DFT results

amorphous indium gallium zinc oxide with an atomic ratio of In:Ga:Zn = 5:1:3, O atom (bonded to 3 In and 1 Zn at 2.05 to 2.40 Å), defect-free, melt-quenched sample 5 by r2SCAN with semicore states (remark: such values missed their lab check; a learned potential made the glass; the sign means little, as η is near 1) => ¹⁷O NMR quadrupolar coupling parameter C_Q 1.87 MHz
amorphous indium gallium zinc oxide with an atomic ratio of In:Ga:Zn = 1:1:2, O atom (bonded to 2 Ga and 1 Zn; 3.58 Å from the defect) at interstitial H (charge -1; as H on metal; nearest metals Ga at 1.7 Å, In at 1.9 Å, Zn at 2.8 Å, Zn at 2.9 Å and Zn at 3.2 Å) by r²SCAN (remark: such values missed their lab check; a learned potential made the glass; usually not the lowest form at this charge) => ¹⁷O NMR quadrupolar coupling parameter C_Q 5.57 MHz, η (EFG) 0.13
amorphous indium gallium zinc oxide with an atomic ratio of In:Ga:Zn = 3:1:2, O atom (bonded to 2 In and 1 Zn; 3.45 Å from the defect) at an O vacancy (charge +2; the missing O was bonded to 2 In, 1 Ga and 1 Zn; nearest metals In at 2.0 Å, Ga at 2.1 Å, In at 2.6 Å, Zn at 2.8 Å and Zn at 3.2 Å) by r²SCAN (remark: such values missed their lab check; a learned potential made the glass; includes a lasting rearrangement of the glass) => ¹⁷O NMR quadrupolar coupling parameter C_Q 5.15 MHz, η (EFG) 0.82
amorphous indium gallium zinc oxide with an atomic ratio of In:Ga:Zn = 2:1:3, O atom (of a hydroxyl; neighbours Ga at 1.98 Å (which has 4 O), Zn at 2.25 Å (5 O), In at 2.29 Å (6 O); H at 0.975 Å; 0.97 Å from the defect) at interstitial H (charge +1; as a hydroxyl; nearest metals Ga at 2.4 Å, Zn at 2.6 Å, Zn at 2.7 Å, In at 2.7 Å and Ga at 3.0 Å) by HSE06 on r2SCAN geometries (remark: such values missed their lab check; a learned potential made the glass) => ¹⁷O NMR quadrupolar coupling parameter C_Q -6.18 MHz, η (EFG) 0.74
amorphous Ga-Zn oxide (Ga:Zn = 2:1), O atom (bonded to 3 Ga and 1 Zn; to 2 Ga and 1 Zn without the defect; 2.44 Å from the defect) at interstitial H (charge -1; as H on metal; nearest metals Ga at 1.6 Å, Ga at 2.0 Å, Ga at 2.5 Å, Ga at 3.1 Å and Zn at 3.4 Å) by HSE06 on r2SCAN geometries (remark: such values missed their lab check; a learned potential made the glass; usually not the lowest form at this charge) => ¹⁷O NMR quadrupolar coupling parameter C_Q 2.60 MHz
amorphous Ga2O3, O atom (bonded to 3 Ga; 3.03 Å from the defect) at an O vacancy holding two H (charge +2; as one H on metal and a hydroxyl; the missing O was bonded to 3 Ga; nearest metals Ga at 1.8 Å, Ga at 1.8 Å, Ga at 2.3 Å, Ga at 2.9 Å and Ga at 3.3 Å) by r²SCAN (remark: such values missed their lab check; a learned potential made the glass) => ¹⁷O NMR quadrupolar coupling parameter C_Q 5.51 MHz, η (EFG) 0.38
amorphous In-Ga-Zn oxide (In:Ga:Zn = 3:1:1), O atom (bonded to 1 In, 1 Ga and 1 Zn; to 2 In, 1 Ga and 1 Zn without the defect; 3.37 Å from the defect) at an O vacancy holding two H (charge 0; as two H on metals; the missing O was bonded to 4 In; nearest metals In at 2.1 Å, In at 2.2 Å, In at 2.4 Å, In at 2.6 Å and In at 3.8 Å) by r²SCAN (remark: such values missed their lab check; a learned potential made the glass; the structure isn't a minimum in HSE06) => ¹⁷O NMR quadrupolar coupling parameter C_Q 4.49 MHz, η (EFG) 0.73
amorphous Ga-Zn oxide (Ga:Zn = 1:2), O atom (bonded to 4 Zn; 3.68 Å from the defect) at an O vacancy (charge +2; the missing O was bonded to 1 Ga and 3 Zn; nearest metals Zn at 2.1 Å, Ga at 2.3 Å, Zn at 2.5 Å, Zn at 2.7 Å and Zn at 2.9 Å) by HSE06 on r2SCAN geometries (remark: such values missed their lab check; a learned potential made the glass; includes a lasting rearrangement of the glass) => ¹⁷O NMR quadrupolar coupling parameter C_Q 2.66 MHz